[PBEsol+D3] ordered Cs0.5Rb0.5SrBi [P4mm]: hole eff. mass (directional harmonic avg.) = 0.734 m_e
[r2SCANh] AgBiS [Pnma]: calculated lowest direct bandgap = 0.591 eV
[DFT-r2SCAN] scheelite-type BaMoO4 [I41/a], -1.5% biaxial strain in the (001) plane: calculated lowest direct bandgap = 4.551 eV; vs experimental value: unstrained BaMoO4 (scheelite, I41/a): optical gap = 4.3 eV (powder, solid-state synthesis at 900 C, crystallite size 154 nm, UV-Vis absorption)
[r2SCAN+D3(BJ)-ATM] Br6Li2NaP [R-3]: static k value = 16.7
[DFT-HSE06] CNTaTi [R-3m] (remark: doubtful: it includes the strain energy of another functional's geometry): heat of formation = -1.18 eV/atom
[DFT-PBEsol] ordered CdS0.5Se0.25Te0.25 [P3m1]: minimum optical phonon frequency ω_min at the Γ point (imaginary modes negative) = 24.07 cm^-1, isotropic average of the lattice thermal conductivity tensor at 300 K = 3.781 W/m-K, κ_lat ⊥ c at 300 K = 4.100 W/m-K, c-axis κ_lat at 300 K = 3.145 W/m-K, average lattice thermal conductivity of the isotopically pure crystal at 300 K = 3.846 W/m-K
[DFT-PBEsol] ordered Mg0.4Cd0.2Zn0.4Te [I-4m2]: bulk modulus K = 42 GPa
[r2SCAN+rVV10] GaO2Pd [R-3m]: volume per atom = 11.2 Å³/atom
[r2SCAN+rVV10] AgPtTi6 [Pm-3]: calculated bandgap energy = 0.00 eV
[DFT-PBEsol] ZnGaSn [Fmmm]: volume per atom = 20.1 Å³/atom
[DFT-r2SCAN] Al3CoRh2 [P-3m1]: out-of-plane (c-axis) ρλ product = 18.19 10⁻¹⁶ Ω m²
[PET-OMat-S+D3(BJ) (machine-learned potential)] ordered W0.5Mo0.5Se0.25S1.75 [P1]: bulk modulus K = 57 GPa